At the GFN1-xTB (tight binding) level, trigonal AgCuCl$_2$ in P3m1 (-2.4% isotropic strain within the (0001) plane) shows a calculated smallest direct gap of 1.564 eV.

According to PBE, TiSiO4 in I41md (at 4.5 GPa) has a calculated smallest direct gap of 1.575 eV.

According to HSE06@PBE, cubic perovskite RbPbCl3 in Pm-3m (at 0.5 GPa) has a calculated smallest direct gap of 2.521 eV.

At the PBE+D3(BJ) level, MoTeSe in R3m (+3% biaxial strain in the (0001) plane, other dimensions held) shows a calculated smallest direct gap of 1.114 eV.

According to r²SCAN, wurtzite ZnO in P63mc has a calculated smallest direct gap of 1.199 eV. In experiments on it, the band gap is 3.2 eV (bulk).

According to PBEsol, Mg3Zn2CdS3Se3 in P31m (+2.4% uniaxial strain along [0001]) has a calculated smallest direct gap of 1.630 eV.

According to PBEsol, Sc2PbS4 in Pnma has a calculated smallest direct gap of 1.677 eV.

At the rSCAN level, trigonal ordered Mg$_{0.5}$Hg$_{0.5}$O in P3m1 (remark: doubtful: the gap is so narrow that the bands may be crossed or inverted) shows a calculated smallest direct gap of 0.073 eV.